Computed values

Crystal; Symmetry; System; Functional; Result
C8H6F3NO; P-1, #2; P = 4.5 GPa; r²SCAN+D3(BJ); "cell length a 4.737 angstrom; b-axis length 6.699 angstrom; lattice parameter c 10.30 angstrom; ρ 2.067 g/cm³; nearest-neighbor distance averaged over all atoms 1.175 angstrom; smallest first-neighbour distance of fluorine 1.341 angstrom"
CrO2Cl2; P2_1, #4; P = 1.5 GPa; HSE06+D3; "cell length a 6.243 angstrom; b-axis length 4.801 angstrom; lattice parameter c 6.922 angstrom; ρ 2.584 g/cm³; nearest-neighbor distance averaged over all atoms 1.764 angstrom; smallest first-neighbour distance of oxygen 1.550 angstrom"